Computed values

1. RhTi (P-6m2): WC DOS near EF (about ±0.2 eV) 1.447 states/eV per atom, average vF 2.672 10⁵ m/s
2. VTiO4 (I-4m2), +1.2% equibiaxial strain in (001): LDA DOS near EF (about ±0.2 eV) 0.514 states/eV per atom, spin polarization near the Fermi level 80.84 %, maximum spin magnetic moment on a single atom 0.592 μ_B, energy relative to the unstrained structure 3.089 meV atom⁻¹, half-trace of the in-plane stress tensor (compression negative) 4.071 GPa
3. AgMo (Cmmm): WC DOS near EF (about ±0.2 eV) 0.693 states/eV per atom, average vF 5.623 10⁵ m/s
4. LiAgCu (Imma): LAK DOS near EF (about ±0.2 eV) 0.302 states/eV per atom
5. CrTiNa2O6 (P4/mmm): r²SCAN DOS near EF (about ±0.2 eV) 0.242 states/eV per atom
6. TiLaSi2 (Pmn21), +1% (001) biaxial strain, out-of-plane dimension fixed: PBEsol DOS near EF (about ±0.2 eV) 0.670 states/eV per atom, energy relative to the unstrained structure 3.092 meV atom⁻¹, half-trace of the in-plane stress tensor (compression negative) 2.434 GPa
7. AgPtMo2 (Pmm2), uniaxially strained by -3.6% along [010]: LDA DOS near EF (about ±0.2 eV) 0.549 states/eV per atom, energy relative to the unstrained structure 27.00 meV atom⁻¹, uniaxial stress σ (positive in tension) -16.01 GPa
8. PdCoNi2 (F-43m): LDA (VWN) DOS near EF (about ±0.2 eV) 1.498 states/eV per atom, average vF 1.983 10⁵ m/s, spin polarization near the Fermi level -72.91 %, maximum spin magnetic moment on a single atom 1.902 μ_B